Computed values

compound; space group; system; functional; remark; result
Sn–O bond-breaking reaction of H3PO4 with the Sn(OH)3-OSn(OH)2CH3 cluster (Sn-oxo photoresist model) in water; -; 1 M etchant, 3 more waters treated explicitly, bond from the metal to the incoming group forms first; r2SCAN-D4/SMD//B3LYP-D4; "this method missed its lab check; no saddle was found, so a constrained structure stands in for it; includes the metal's uptake of water; the metal may hold too few waters; forms with a further bridge, which can be much lower, were left out"; Gibbs energy of the second transition state relative to the separated reactants (Sn-O breaks, 25 °C) -57.4 kJ/mol
4H-SiC; -; Cu replacing Si, 4H structure, h site of the Si sublattice, defect charge -2, 1 unpaired e⁻, 1 × 10^20 defects per cm³, scattering by free carriers omitted, mean over directions; PBEsol (partly with r2SCAN force constants) + T-matrix and Boltzmann transport; "the same calculation in r2SCAN missed its lab check on dopants that give free carriers; the defect's scattering is probably a little low; leaves out scattering by the defect's spin or reorientation; rough, as its electronic state depends on the k-points; sensitive to a small gap between the defect's levels"; "lattice thermal conductivity at 200 K 222 W/(m K); lattice thermal conductivity at 400 K 106 W/(m K); lattice thermal conductivity at 600 K 74.9 W/(m K)"
clean GaN(10-10); -; "surface Ga atom (bonded to 3 N, and to C of the adsorbate; 0.2 Å above the adsorbate-free surface's top heavy atom) beside reacted AlMe2Cl (split into CH3AlCl (on Ga and N) and CH3 (on Ga)), adsorbed at a surface density of 1.01 × 10¹⁴ per cm²"; PBEsol ΔSCF on r2SCAN+rVV10 geometries; "its lab check passed, but had no case like this; its calibration, in a metal, may not carry over; other products may be lower"; core-level Ga 2p3/2 binding energy (from the vacuum level of the adsorbate-free surface, calibrated to one measured line) 1121.51 eV
thermal ALD of HfN on Hf/N-terminated HfN(100) from Hf(N(CH3)2)3Cp, then NH3; -; doses: 10 Pa for 2 s then 100 Pa for 10 s, with 5 s purges; a mean-field microkinetic model on r2SCAN+rVV10//rev-vdW-DF2 (worse than guessing on published processes); "this model missed its lab check; the model lacks some of a nitride's states, so a lack of growth may be false; growth from the precursor alone may be false; the model has no sink for the precursor's carbon, so any that stays limits growth; saturation is unsure, as dense layers rebuild the surface; no growth of HfN, with solid C favoured; that may be false, as this functional puts deposition too far uphill"; "net Hf growth per cycle (200 °C) 0.00 atoms/nm²; net N growth per cycle (200 °C) 0.00 atoms/nm²; net Hf growth per cycle (300 °C) 0.0092 atoms/nm²; net N growth per cycle (300 °C) 0.012 atoms/nm²; net Hf growth per cycle (400 °C) 0.0090 atoms/nm²; net N growth per cycle (400 °C) 0.012 atoms/nm²"
Ti(cyclo[CCHCHCHCH])Cl3 adsorbed on Si/Ti-terminated C54-TiSi2(131) (axes a < b < c); -; -; RPBE//rev-vdW-DF2; "the same calculation in rev-vdW-DF2 missed its lab check; an adsorbate's ring lies on the surface, and has nearly left its metal; close to its periodic image, so may depend on the cell's size; some starts fell apart, so it may be short-lived"; formation energy (against Ti(s), CH4(g), HCl(g) and H2(g)) 1.65 eV
(10-10) surface of wurtzite ZnO, originally clean, then Cl-substituted (O replaced by 2 Cl, 1.5 per nm²); -; recoil ejection of ZnCl from the surface, ZnCl (bridging ligands included) kicked normal to and out of the surface, 2 Zn-O, 1 Zn-Cl and 2 Cl-Zn bonds to the surface, Zn lying 2.85 Å below the top atom, 1.34 nm² lateral cell, 0 K; r2SCAN; -; "mean length of its Zn-O bonds to the surface (before the kick) 1.94 Å; length of its Zn-Cl bond to the surface (before the kick) 2.31 Å; mean length of its Cl-Zn bonds to the surface (before the kick) 2.51 Å; Zn-Cl bond length within the group (before the kick) 2.32 Å; total Bader charge of the group (before the kick) 0.60 e; Bader charge of the kicked Zn (before the kick) 1.21 e"
C; Fd-3m; pair made of Mg on a lattice site and Ge on a lattice site, charge -1, spin 1/2, about Cs symmetry, nucleus: Mg with 9 C at 1.81 to 2.22 Å and 1 Ge at 2.25 Å, part of the defect, 1.81 Å from the atom with the most spin; PBEsol on HSE06 geometries; the isotropic part lacks core polarization; "isotropic ²⁵Mg hyperfine coupling a 2.23 MHz; axial ²⁵Mg hyperfine coupling b (A∥ = a + 2b) -1.68 MHz"
F solute at the Σ13 (431)/[-111] symmetrical tilt grain boundary of fcc Cu; -; one solute per 0.98 nm² of boundary area; r2SCAN; only its sign was checked against measurements; "Rice-Wang change in the work of separation per solute atom (negative if embrittling) (solute at its most stable site on either fracture surface) -1.41 eV; change in the work of separation per area (solute at its most stable site on either fracture surface) -0.23 J/m²"
alpha-Al2O3; R-3c; C on O's site next to Si on Al's site, charge +1, spin 1, about C1 symmetry, nucleus: C with 1 Si at 1.83 Å and 3 Al at 2.00 to 2.18 Å, part of the defect and with the most spin; HSE06; -; "principal ¹³C hyperfine value (smallest in size) -38.9 MHz; principal ¹³C hyperfine value (middle in size) 62.3 MHz; principal ¹³C hyperfine value (largest in size) 70.6 MHz; core-polarization part of the isotropic ¹³C hyperfine coupling -79.1 MHz"
an O vacancy with added 2 H near the interface of Al2O3 on Ge(001); -; 0.4 Å into the amorphous Al2O3 from interface 1, the upper (001) face of Ge against Al2O3; HSE06; "one site in one model; this method missed its lab check"; isotropic Ge-73 hyperfine coupling of the atom with the most spin (charge state -1) -384.1 MHz
HCl adsorbed on Si-terminated Mo3Si(110) precovered with 8.9 C per nm²; -; 1.35 nm² cell; r2SCAN+rVV10//rev-vdW-DF2; "the same calculation in rev-vdW-DF2 missed its lab check on clean surfaces; the surface itself rearranges; may include a further rebuilding of the surface"; "adsorption energy (negative if bound) -0.33 eV; change in adsorption energy from the clean surface (positive if weaker) -0.01 eV"
interstitial H near the interface of SiO2 on Si0.5Ge0.5(001) strained to Si; -; 1.1 Å into the amorphous SiO2 from interface 2, bonded to 2 Si at charge +1, bonded to 1 Si at charge -1, Fermi level at the VBM of Si0.5Ge0.5, against H2 molecules; r2SCAN; "one site in one model; its depth differs with its charge; not checked against measurements"; formation energy (charge +1) 1.14 eV
dissociation of Ru(cyclo[CCHCHCHCH])* into Ru* and cyclo[CCHCHCHCH]* on the Al/Ru-terminated RuAl(110) surface; -; -; RPBE//rev-vdW-DF2; "this method puts whole depositions too far uphill; an adsorbate's ring lies on the surface, and has nearly left its metal"; reaction energy (each species adsorbed separately) 0.88 eV
low-density a-InGaZnO4 (ρ = 5.53 g/cm³); -; "O vacancy holding one H (charge 0; as H on metal; the missing O was bonded to 1 In and 2 Zn; nearest metals Zn at 1.5 Å, Zn at 2.2 Å, In at 2.3 Å, Ga at 3.0 Å and Zn at 3.4 Å)"; LAK on r2SCAN geometries; "not checked against measurements; a learned potential made the glass; it may ionize in a larger cell; this form is never the stable one in HSE06"; "standard deviation of the whole ESR pattern from In, Ga and H hyperfine splittings 57.8 mT; standard deviation of the whole ESR pattern from In, Ga and H hyperfine splittings (without the nucleus that adds most) 5.3 mT; participation ratio of the spin (as a share of a cell of about 170 atoms) 0.048"
AlN(10-10), with one NH2 on each top Al and one H on each top N; -; "C atom (bonded to 3 H and Al; C-Al 1.97 Å) of intact adsorbed AlMe2Cl, coverage 1.08 per nm²"; PBEsol ΔSCF on r2SCAN+rVV10 geometries; not checked against measurements; core-level C 1s binding-energy shift (relative to C bonded to 3 H and Al in gaseous AlMe2Cl) -2.36 eV
pristine W(110); -; "band of the antisymmetric C-H stretch of CH3 bonded to C (the higher in wavenumber of 2 such; 2 modes per cell) at the reacting site after the step Ru(dmbd)(CO)3 → Ru(dmbd)(CO)2* + CO* (dmbd = 2,3-dimethylbutadiene), simulation cell of 1.1 nm²"; PBEsol; the product may have lower forms; mean length of the stretching bonds 1.101 Å
Ir(111), with a quarter layer of O in fcc hollows (2×2); -; "C atom (bonded to 3 H and C; one of 3 alike) of intact adsorbed tBuOH, coverage 0.98 per nm²"; r2SCAN ΔSCF on r2SCAN+rVV10 geometries; not checked against measurements; initial-state part of the C 1s shift (relative to C bonded to 3 H and C in gaseous tBuOH, after adding the adsorbate-free surface's work function) 1.22 eV
rutile GeO2; P42/mnm; N on O's site next to N on O's site, charge +1, spin 1/2, about C1 symmetry, nucleus: Ge with 5 O at 1.84 to 1.93 Å and 1 N at 1.93 Å, 1.93 Å from the atom with the most spin; HSE06; "this charge is never the stable one; the isotropic part lacks core polarization"; "principal ⁷³Ge hyperfine value (smallest in size) 15.0 MHz; principal ⁷³Ge hyperfine value (middle in size) 15.0 MHz; principal ⁷³Ge hyperfine value (largest in size) 16.2 MHz"
WSi2; I4/mmm; S trapped at a vacancy of W, S next to 5 Si, including the vacancy's formation, S taken from S2 gas, removed W referred to the pure element; RPBE on rescaled r2SCAN geometries; "not checked against measurements; vacancy energies converge slowly with the cell's size in this crystal"; "solution energy (without zero-point energy) 4.43 eV; solution energy (with zero-point energy from r2SCAN) 4.46 eV"
Si-N bond breaking by H2O (NH3-assisted, aqueous, Si3N4 cluster model Si(NH2)2F-N(SiH3)2); -; microsolvated by 3 extra waters, 1 mol/L etchant, associative route, not the most favorable path found; ωB97M-V/C-PCM//B3LYP-D4; "this method missed its lab check; ωB97M-V's Si-N barriers are far below those from measured etch rates"; Gibbs energy barrier at 25 °C (largest rise from the reactants or any minimum reached first) 77.4 kJ/mol
BN; F-43m; pair made of Mg replacing B and C replacing N, charge +1, spin 1/2, about C1 symmetry, nucleus: B with 4 N at 1.52 to 1.58 Å, 1.52 Å from the atom with the most spin; HSE06; "probably depends on the cell's size; in a test radical the isotropic part was over 25% off the all-electron value"; "principal ¹¹B hyperfine value (smallest in size) -13.3 MHz; principal ¹¹B hyperfine value (middle in size) -16.2 MHz; principal ¹¹B hyperfine value (largest in size) -18.2 MHz; core-polarization part of the isotropic ¹¹B hyperfine coupling 1.17 MHz"
CH3N(CH3)CH2CHNCH3 adsorbed on Al-terminated NiAl(100); -; -; optB88-vdW//rev-vdW-DF2; the same calculation in rev-vdW-DF2 missed its lab check on binding energies; "harmonic free energy of adsorption at 10 Pa (200 °C) -1.92 eV; harmonic free energy of adsorption at 10 Pa (300 °C) -1.59 eV; harmonic free energy of adsorption at 10 Pa (400 °C) -1.26 eV"
scission of the Sn-O linkage in Sn(CH3)(OH)2-OSn(OH)2CH3, a cluster model for a tin-oxo photoresist, by the H2PO4⁻ anion in water; -; 1 M etchant, 3 more waters treated explicitly, bond from the metal to the incoming group forms first; ωB97M-V/SMD//B3LYP-D4; "this method missed its lab check; the change with temperature is unreliable; rough, as its top isn't a saddle; the metal has fewer neighbors than in many solids, so may react far more easily than its film; the metal may hold too few waters; ωB97M-V's barriers on metals are below measured ones; forms with a further bridge, which can be much lower, were left out"; "Gibbs energy barrier at 80 °C (largest rise from the reactants or any minimum reached first) 22.7 kJ/mol; log10 of the Eyring rate per bond in s⁻¹ (80 °C, 1 mol/L of etchant) 9.5; Gibbs energy barrier at 160 °C (largest rise from the reactants or any minimum reached first) 22.8 kJ/mol; log10 of the Eyring rate per bond in s⁻¹ (160 °C, 1 mol/L of etchant) 10.2"
Nb3Al; Pm-3n; anti-site disordering, chemical long-range order 0.00 on a scale from 0 for random to 1 for ordered; PBEsol; -; "shortest distance from Al to the nearest Al 2.51 Å; shortest distance from Al to the nearest Nb 2.57 Å; shortest distance from Nb to the nearest Nb 2.50 Å"